AlN(10-10) with NH2 and H coadsorbed one per site on all first-layer Al and N atoms respectively, band of the symmetric N-H stretch of hydrogen-bonded NH2 bonded to Al (2 modes per cell) at the reacting site after the step N-H* + N-Hf(NH2)3* → (N)2Hf(NH2)2* + NH3 (earlier: HfCl4 binds at N-H and loses Cl as HCl, then NH3 replaces the grafted group's Cl with NH2, releasing HCl (three times)), lateral cell size 0.9 nm² | rev-vdW-DF2 (remark: the product may have lower forms) | mean length of the bonds involved in the stretch: 1.023 angstrom
amorphous indium-gallium oxide (1:5 In:Ga), O atom (neighbours Ga at 1.86 Å (which has 4 O), Ga at 1.88 Å (5 O), Ga at 2.20 Å (5 O)), quenched, defect-free, sample ID 8, 1 eV broadening applied, energy calibrant: measured ZnO peak | LAK with a full core hole on r²SCAN geometries (remark: not checked against measurements; a learned potential made the glass) | maximum cross-section σ_max of the 1st of 4 O K-edge absorption peaks: 1.42 Mb | peak absorption cross section at the oxygen K edge (2nd peak out of 4): 0.70 Mb | O K-edge NEXAFS cross section at the 3rd of 4 maxima: 0.53 Mb | maximum cross-section of the 4th of 4 peaks in the O K-edge absorption spectrum: 0.47 Mb
amorphous gallium-zinc oxide (5:1 Ga:Zn), Ga atom (bonded to 5 O and 1 H; to 5 O without the defect; 1.73 Å from the defect) at interstitial H (charge -1; as H on metal; nearest metals Zn at 1.7 Å, Ga at 1.7 Å, Zn at 2.8 Å, Ga at 3.1 Å and Ga at 3.1 Å) | LAK on r²SCAN geometries (remark: such values missed their lab check; a learned potential made the glass; usually not the lowest form at this charge) | nuclear quadrupole coupling constant C_Q of ⁷¹Ga: -5.7 MHz
Si-Si cleavage by HF2⁻(aq) in SiGe modeled as the SiF3-Si(SiH3)2GeH3 cluster, 1 M etchant, 3 more waters treated explicitly, associative channel | ωB97M-V/C-PCM//B3LYP-D4 (remark: this method missed its lab check) | largest free energy barrier at 25 °C measured from the reactants or any preceding minimum: 40.2 kJ/mol | per-bond log10 TST rate (rate in s⁻¹) for 1 M etchant at T = 25 °C: 5.7